In3PO7 (space group R3m) / r²SCAN (remark: doubtful) / harmonic average of the effective mass of holes over crystal directions 2.872 m_e
CdZn3S2Se2 (space group Amm2) / GLLB-SC / harmonic average of the effective mass of holes over crystal directions 0.384 m_e
Ba4Pd3PtTe4 (space group C2) / HISS / harmonic average of the effective mass of holes over crystal directions 0.310 m_e / excess enthalpy over a mechanical mixture of I41md BaPdTe and I41md BaPtTe 0.785 meV/atom
Na2HgBr4 (space group Cmmm) / AM05 (remark: doubtful) / harmonic average of the effective mass of holes over crystal directions 1.683 m_e
MgZnGeSeS3 (space group P1) / WC / harmonic average of the effective mass of holes over crystal directions 0.428 m_e / excess enthalpy over a mechanical mixture of I-4 MgZnGeS4 and I-4 MgZnGeSe4 2.780 meV/atom
Pb3ZnSTe2Se (space group Pm) / PBEsol / harmonic average of the effective mass of holes over crystal directions 0.248 m_e / G_H 15.35 GPa / modulus of elasticity (Hill average) 39.68 GPa / Γ-point frequency of the computational cell's topmost phonon branch 217.4 cm^-1 / excess enthalpy over a mechanical mixture of Amm2 Pb3ZnSTe3 and Amm2 Pb3ZnSSe3 12.72 meV/atom / Hill-averaged Poisson ratio 0.293
CaPdAs2O6 (space group R3) / WC (remark: doubtful) / harmonic average of the effective mass of holes over crystal directions 6.589 m_e
BaInSiH (space group P3m1) / PBEsol+SOC / harmonic average of the effective mass of holes over crystal directions 0.126 m_e
NaAlTe2 (space group P-3m1) / r²SCAN / harmonic average of the effective mass of holes over crystal directions 0.385 m_e
MgCdZn2O4 (space group Amm2) / PBEsol / harmonic average of the effective mass of holes over crystal directions 0.484 m_e / G_H 27.36 GPa / modulus of elasticity (Hill average) 75.98 GPa / Hill-averaged Poisson ratio 0.389 / longitudinal wave velocity of the polycrystalline aggregate 5.403 km/s
Rb2PdCd2Cl8 (space group C2/m) / PBEsol / harmonic average of the effective mass of holes over crystal directions 2.547 m_e / Γ-point frequency of the computational cell's topmost phonon branch 345.8 cm^-1
Ag2CdSiS4 (space group I-42m) / r²SCAN / harmonic average of the effective mass of holes over crystal directions 0.973 m_e
LiTaOsPb (space group F-43m) / WC / harmonic average of the effective mass of holes over crystal directions 0.487 m_e / G_H 63.11 GPa / modulus of elasticity (Hill average) 168.7 GPa / C11 229.1 GPa / C12 143.3 GPa
LiTiPdGa (space group F-43m) / SCAN / harmonic average of the effective mass of holes over crystal directions 0.931 m_e
ordered Rb0.5Li0.5I (space group Cmcm) / r2SCAN+D3(BJ) (remark: doubtful) / harmonic average of the effective mass of holes over crystal directions 0.884 m_e
PbSbO2F (space group P21/m) / LDA (remark: doubtful) / harmonic average of the effective mass of holes over crystal directions 1.618 m_e